DFT (r2SCAN) predicts that Ti2Pd2Pt5 (C2/m) has a resistivity times mean free path along worst axis of 19.6 ×10⁻¹⁶ Ω m².

DFT (r2SCAN) gives K4PaO5 (P-1) a volume of 18.4 Å³/atom.

DFT (r2SCAN) gives Sc6CuS5 (C2/m, no. 12) a resistivity times mean free path along worst axis of 34.3 ×10⁻¹⁶ Ω m².

r2SCAN+rVV10 gives C12H10CuN4O4 (P21/c, no. 14) a field gradient Vzz (Cu) of 6.98 ×10²¹ V/m², a field gradient's asymmetry (Cu) of 0.82, a quadrupole coupling size (Cu) of 37.1 MHz and a highest NQR line (Cu) of 20.5 MHz.

DFT (r2SCAN) gives CoZnMg14O16 (Pmmm, no. 47) a mean spins with what they induce (Co) of 2.94 μB.

DFT (r2SCAN) predicts that ZnNi4Ti (F-43m, no. 216) has a field gradient Vzz (Ti) of 0.00 ×10²¹ V/m², a field gradient Vzz (Ni) of -4.23 ×10²¹ V/m², a field gradient's asymmetry (Ni) of 0.00, a quadrupole coupling size (Ni) of 16.6 MHz, a highest NQR line (Ni) of 8.28 MHz and a field gradient Vzz (Zn) of 0.00 ×10²¹ V/m².

DFT (r2SCAN) predicts that PdNi3Zr2HfAs4 (Pm, no. 6) has a formation energy of -0.84 eV/atom.

hybrid DFT (HSE06) predicts that Rb2FrAt3 (P-3m1, no. 164) has a calculated least direct gap of 3.85 eV, a calculated band gap with spin-orbit coupling of 2.94 eV and a calculated least direct gap with spin-orbit coupling of 2.94 eV.

DFT (r2SCAN) predicts that BiAu2Mg3 (P4/mmm, no. 123) has a resistivity times mean free path along worst axis of 14.6 ×10⁻¹⁶ Ω m².

r2SCAN+rVV10 predicts that AgTeS2Br (P21/m, no. 11) has a nearest neighbours (Te–S) of 2.35 Å, a nearest neighbours (Ag–S) of 2.46 Å and a nearest neighbours (Ag–Br) of 2.57 Å.

DFT (r2SCAN) gives SnNiNb (P63/mmc, no. 194) a unscreened plasma energy of free electrons of 2.73 eV, a least unscreened plasma energy over polarisations of 2.40 eV, a lowest plasmon of 18.76 eV, a sunlight absorbed by an opaque piece of 47 %, a daylight through a 10 nm film of 26 % and a width of hyperbolic range of 0.00 eV.

DFT (r2SCAN) predicts that Sn2Ga3FeY3 (P-62m, no. 189) (remark: metallic, and in good metals electrons carry most of the heat) has a bulk over shear modulus of 1.70, a longitudinal sound speed of 4.48 km/s, a transverse sound speed of 2.57 km/s, a mean sound speed of 2.85 km/s, a Debye temperature of 305 K and a minimum lattice thermal conductivity of 0.69 W/(m K).

DFT (r2SCAN) predicts that Ba2TbRuO6 (Fm-3m) has a net moment without 4f moments of 0.00 μB per formula unit.

DFT (r2SCAN) gives Mn6Ge2B (P-62m, no. 189) a magnetisation of 1.90 T and a spin polarisation at Fermi level of -40 %.

DFT (r2SCAN) gives InAg2Ac2 (Cmmm, no. 65) an interband ε2 (0.5 eV) of 81, an interband ε2 (0.75 eV) of 62, an interband ε2 (1 eV) of 37, an interband ε2 (1.25 eV) of 20, an interband ε2 (1.5 eV) of 17 and an interband ε2 (2 eV) of 16.

DFT (r2SCAN) predicts that Rh3HfMg2 (P-3m1, no. 164) has a bulk over shear modulus of 2.06, a longitudinal sound speed of 5.17 km/s, a transverse sound speed of 2.80 km/s, a mean sound speed of 3.13 km/s, a Debye temperature of 374 K and a minimum lattice thermal conductivity of 0.97 W/(m K).

DFT (r2SCAN) gives TmTiO3Cl (C2/m) a volume of 14.5 Å³/atom.

r2SCAN+rVV10 gives GeSe2F5 (C2/m) a mean Bader basin volume (Ge) of 5.3 Å³, a mean Bader basin volume (Se) of 25.0 Å³ and a mean Bader basin volume (F) of 14.3 Å³.

r2SCAN+rVV10 predicts that C13H12ClNO (P-1, no. 2) has an electron density of states mass of 4.2 m_e, an effective density of conduction states at 300 K of 2.2e+20 per cm³, a distance to the next conduction band of 0.02 eV, a hole mass of 4.7 m_e, a hole density of states mass of 6.7 m_e and an effective density of valence states at 300 K of 4.4e+20 per cm³.

DFT (r2SCAN) predicts that FeSrGe3 (I4mm, no. 107) has an elastic constant (C11) of 119 GPa, an elastic constant (C12) of 40.3 GPa, an elastic constant (C13) of 44.4 GPa, an elastic constant (C33) of 129 GPa, an elastic constant (C44) of 36.8 GPa and an elastic constant (C66) of 35.8 GPa.

DFT (r2SCAN) predicts that Ba2SrB2O6 (R-3m, no. 166) has a volume of 15.0 Å³/atom.

DFT (r2SCAN) predicts that Sc5Ge2Bi2 (Cmce, no. 64) has a resistivity times mean free path along worst axis of 80.4 ×10⁻¹⁶ Ω m².

DFT (r2SCAN) gives Al2ZnTi (P4/mmm, no. 123) an interband ε2 (0.5 eV) of 13, an interband ε2 (0.75 eV) of 11, an interband ε2 (1 eV) of 12, an interband ε2 (1.25 eV) of 15, an interband ε2 (1.5 eV) of 18 and an interband ε2 (2 eV) of 23.

r2SCAN+rVV10 gives MgB12H12 (Cc, no. 9) a mean electron effective mass of 2.00 m_e.

DFT (r2SCAN) gives ReRb2Cs3O6 (C2/m, no. 12) a formation energy of -1.77 eV/atom.

DFT (r2SCAN) predicts that Cu4Hf3 (I4/mmm, no. 139) has a net magnetic moment of 0.04 μB/atom.

DFT (r2SCAN) predicts that ZnAu4Pd (C2/m, no. 12) has a bulk modulus of 155 GPa.

r2SCAN shifted to the HSE06 gap predicts that InPdTlF6 (C2, no. 5) has a refractive index at 589 nm (at 40° from c) of 1.56, a refractive index at 589 nm (at 45° from a) of 1.64 and a refractive index at 589 nm (along b) of 1.64.

DFT (r2SCAN) gives K4Sc3US8 (R-3m) a calculated whole band gap of the insulating spin of 2.46 eV.

DFT (r2SCAN) predicts that In8Mg2Ca (C2/m, no. 12) has an interband ε2 (3 eV) of 6.9 and an interband ε2 (5 eV) of 1.7.

DFT (r2SCAN) predicts that Pd2Pt3Cu (P-3m1) has a net magnetic moment of 0.18 μB/atom.

r2SCAN+U predicts that Mn2Ca3O6 (I4/mmm, no. 139) has a bulk over shear modulus of 1.67, a longitudinal sound speed of 7.82 km/s, a transverse sound speed of 4.51 km/s, a mean sound speed of 5.01 km/s, a Debye temperature of 649 K and a minimum lattice thermal conductivity of 1.8 W/(m K).